Simulation summary

At the r²SCAN, against HSE06's band edges level, a Si-on-N substitution in wurtzite gallium nitride (space group P6₃mc, no. 186) shows a donor ionization energy of 1.94 eV, an acceptor level position above Ev of 1.82 eV and a deepest defect level measured from the nearest band edge of 1.38 eV.

At the r²SCAN, against HSE06's band edges level, a P interstitial in O₄SnZr (space group Cmmm, no. 65) shows a donor ionization energy of 0.39 eV, an acceptor level position above Ev of 3.51 eV and a deepest defect level measured from the nearest band edge of 1.35 eV.

At the a hydrogen-like model (on r²SCAN's band mass) level, a H interstitial in As₄BeCdGe₂ (space group I4̄, no. 82) (remark: a hydrogen-like estimate) shows a donor ionization energy of 0.01 eV and a deepest defect level measured from the nearest band edge of 0.01 eV.

According to r²SCAN, against HSE06's band edges, a H interstitial in Ge₆₄Pd (space group R3̄m, no. 166) has a donor ionization energy of 0.11 eV, a deepest defect level measured from the nearest band edge of 0.11 eV, an acceptor level position above Ev of 0.35 eV and a ΔE_form(H_i, q = +1) at the VBM of 1.52 eV.

According to a hydrogen-like model (on r²SCAN+rVV10's band mass), an Al interstitial in beta-tin monosulfide (remark: a hydrogen-like estimate) has a donor ionization energy of 0.00 eV.

At the a hydrogen-like model (on r²SCAN+rVV10's band mass) level, interstitial Ag in ZnInAsSe (space group R3m) (remark: a hydrogen-like estimate) shows a donor ionization energy of 0.01 eV and a deepest defect level measured from the nearest band edge of 0.01 eV.

At the r²SCAN, against HSE06's band edges level, a H interstitial in diamond-cubic germanium shows a donor ionization energy of 0.37 eV, a deepest defect level measured from the nearest band edge of 0.37 eV, an acceptor level position above Ev of 0.40 eV and a ΔE_form(H_i, q = +1) at the VBM of 1.89 eV.

At the r²SCAN, against HSE06's band edges level, a Be interstitial in O₈SnZr₃ (space group P4̄3m, no. 215) shows a donor ionization energy of 0.52 eV and a deepest defect level measured from the nearest band edge of 0.71 eV.

According to r²SCAN, against HSE06's band edges, interstitial Cl in BiScO3 (space group C2/c) has a donor ionization energy of 2.82 eV, a deepest defect level measured from the nearest band edge of 1.07 eV and an acceptor level position above Ev of 1.07 eV.

At the r²SCAN, against HSE06's band edges level, Co on Ga's site in Ga3AlN4 (space group Cm) shows a donor ionization energy of 2.90 eV, an acceptor level position above Ev of 2.00 eV and a deepest defect level measured from the nearest band edge of 1.73 eV.

According to r²SCAN, against HSE06's band edges, a Mg-on-Bi substitution in Bi₂O₆Te (space group Cmce, no. 64) has a donor ionization energy of 2.01 eV, an acceptor level position above Ev of 0.83 eV and a deepest defect level measured from the nearest band edge of 0.83 eV.

According to r²SCAN+rVV10, against HSE06's band edges, a N-on-Se substitution in Cl₂Se₆Te (space group C2/c, no. 15) has a donor ionization energy of 2.28 eV, an acceptor level position above Ev of 1.12 eV and a deepest defect level measured from the nearest band edge of 1.12 eV.

At the r²SCAN, against HSE06's band edges level, a Ta-on-Sb substitution in NbO₈Sb₃ (space group P1, no. 1) shows a donor ionization energy of 2.64 eV and a deepest defect level measured from the nearest band edge of 0.56 eV.

According to a hydrogen-like model (on r²SCAN's band mass), a Li interstitial in stannite Cu₂HgSe₄Sn (remark: a hydrogen-like estimate) has a donor ionization energy of 0.01 eV and a deepest defect level measured from the nearest band edge of 0.01 eV.

At the r²SCAN, against HSE06's band edges level, Fe on Si's site in keatite (SiO2) (space group P43212) shows a donor ionization energy of 6.64 eV, an acceptor level position above Ev of 2.75 eV and a deepest defect level measured from the nearest band edge of 2.75 eV.

According to r²SCAN, against HSE06's band edges, a Cl interstitial in Al₂HfO₅ (space group Cmcm, no. 63) has a donor ionization energy of 4.76 eV, an acceptor level position above Ev of 2.05 eV and a deepest defect level measured from the nearest band edge of 2.05 eV.